DFT results

1. Nb$_2$HfPb$_3$O$_9$ in Cmmm, orthorhombic: MACE-MPA-0 (machine-learned potential) volume 14 Å³/atom
2. NiNa$_5$SN$_2$ in P4/mmm, tetragonal: PBEsol density 2.212 g/cm³, mean distance to the nearest neighbour 2.209 Å, lattice constant a 4.676 Å, lattice constant c 8.027 Å, mean distance from the N site to its first shell of neighbours 1.671 Å
3. rocksalt HfB in Fm$\bar{3}$m, cubic: PBE density of states within about 0.2 eV of the Fermi level 0.557 states/eV per atom, mean Fermi velocity 6.739 10⁵ m/s
4. TaTiC$_2$ in R$\bar{3}$m, rhombohedral, under uniaxial strain of +1% in the [0001] direction: WC density of states within about 0.2 eV of the Fermi level 0.297 states/eV per atom, mean Fermi velocity 6.801 10⁵ m/s
5. ZnBeO$_2$ in Pmn2$_1$, orthorhombic, (001) biaxial strain, ε = -2%: PBE longest distance from Be to its first shell of neighbours 1.730 Å, strain normal to the (001) plane 1.667 %
6. PbNb2O6 in R3, +1% biaxial strain in the (0001) plane, other dimensions held: HSE06@PBE calculated band gap 4.5 eV
7. Hf$_2$Ta$_3$C$_5$ in I4/mmm, tetragonal: PET-MAD-S 1.6 (machine-learned potential) bulk modulus 242 GPa
8. Fe$_4$ZrSb$_2$ in P4$_2$/mnm, tetragonal: PBE lattice constant a 7.247 Å, lattice constant c 4.268 Å